First-principles data

[HSE06 hybrid DFT] Ag2S2O7 in P-1, (100) surface, ending in O over O, O and 2 Ag, from the bulk band edges: EA = 3.50 eV
[r2SCAN+rVV10 with HSE06 band edges] In3AsSe6 in P-1, no. 2, vacancy on the indium sublattice, site 2i at 0.24 0.68 0.28 (remark: further charges may be stable): (+1/-1) level relative to the valence band maximum = 0.32 eV, (+1/-1) level's depth below the conduction band minimum = 1.09 eV, (-1/-3) level relative to the valence band maximum = 1.05 eV, (-1/-3) level's depth below the conduction band minimum = 0.36 eV
[HSE06 hybrid DFT] ferroelectric LiNbO3 in R3c, no. 161, ruthenium at the niobium position (remark: further charges may be stable): (0/-1) level relative to the valence band maximum = 2.89 eV, (0/-1) level's depth below the conduction band minimum = 2.23 eV, (-1/-2) level relative to the valence band maximum = 3.39 eV, (-1/-2) level's depth below the conduction band minimum = 1.73 eV, (-2/-3) level relative to the valence band maximum = 4.04 eV, (-2/-3) level's depth below the conduction band minimum = 1.08 eV
[r2SCAN meta-GGA] bixbyite In2O3, complex of silicon at the indium position and a vacancy on the indium sublattice (remark: the host may rearrange around Si_In–v_In(+2); the host may rearrange around Si_In–v_In(+1)): (+2/+1) level relative to the valence band maximum = 0.04 eV